Simulation summary

At the r²SCAN-D4//PBE0-D3(BJ) level, the gas-phase reaction W(NEtMe)5 → W(NEtMe)4 + NEtMe (remark: not checked against measurements) shows a bond dissociation enthalpy (BDE) at 298 K of 185.1 kJ/mol.